Simulation summary

* ZnSnO$_{2}$ (space group Pm), -0.75% biaxial strain in the (001) plane: PBE calculated band gap 0.79 eV
* HfZr$_{3}$O$_{8}$ (space group C2/m): HSE06@PBE calculated band gap 5.42 eV
* Mo3S4Se2 (space group P3m1), on the lattice of Hf3S4Se2: SCAN calculated band gap 0.00 eV
* ZnCdSn$_{2}$O$_{6}$ (space group R3): PBE+D3(BJ) calculated band gap 1.05 eV